amorphous SiO2 with 4.1 F per nm², etch step (*O)2SiF2 + CF2(g) → (*O)SiF2-CF2-*O (CF2 inserting into the Si-O back bond; once the site has reacted with 1 HF), at a site with one Si that starts bonded to F at 1.56, F at 1.57, O at 1.60 and O at 1.60 Å, whose 1.60 Å bond breaks, 1.45 nm² cell
functional: transition-state theory on HSE06-D3(BJ)//r2SCAN+rVV10 with a ωB97M-V cluster correction
remark: r2SCAN+rVV10 missed its lab check on barriers; one patch of a glass that a learned potential made; one site of one small amorphous model; the surface is metastable, as it has a lower form
log10 of the reaction rate per free site in s⁻¹ from the gas phase at 1 Torr and 25 °C: -10.4
log10 of the reaction rate per free site in s⁻¹ from the gas phase at 1 Torr and 250 °C: -5.6
log10 of the reaction rate per free site in s⁻¹ from the gas phase at 1 Torr and 600 °C: -2.8
log10 of the elementary-step rate constant in s⁻¹ from the adsorbed state at T = 25 °C: -3.6
log10 of the elementary-step rate constant in s⁻¹ from the adsorbed state at T = 250 °C: 2.4